compound	space group	functional	net spin moment [Bohr magnetons per atom]
Ba2LaCu3O7	P4mm	r²SCAN	0.00
LaCoRhP2	I-4m2	r²SCAN	0.00
MnO(SO4)	P-1	r2SCAN+U	0.00
Cu3SnF8	C222	r2SCAN+U	0.08
TaVSb4	Cm	r²SCAN	0.00
Pd14PtAg	Amm2	r²SCAN	0.36
K2BaPaTe4	P2/m	r2SCAN+rVV10	0.00
Tl2CuF8	C2/m	r2SCAN+U	0.00
KAgPuCl6	P-31c	r2SCAN+U	0.44
C5H6N2NiO6	P-1	r2SCAN+U+rVV10	0.10
Pu(OH)2Cl	P21/m	r²SCAN	0.00
Cs2V4O9	P4_2/m	r2SCAN+U	0.00